Calculated properties

We ran PBEsol ΔSCF on r2SCAN geometries on a Ti atom (bonded to 5 N at 2.03 to 2.14 Å and 1 O at 2.21 Å; bonded to the added O; 4.2 Å into the electrode from the electrode's outer plane) at O on N's site (4.2 Å into the electrode from the electrode's outer plane) in a stack of amorphous Al2O3 between TiN(001) electrodes (remark: atoms' shifts narrowly missed their lab check; one small model of the interface; the stack has a lower, rebuilt form) and found that its Ti 2p core-level shift relative to the same atom in the defect-free structure is -0.02 eV, its initial-state contribution to the Ti 2p core-level shift relative to the same atom without the defect is 0.04 eV and its final-state contribution to the Ti 2p core-level shift relative to the same atom without the defect is -0.06 eV.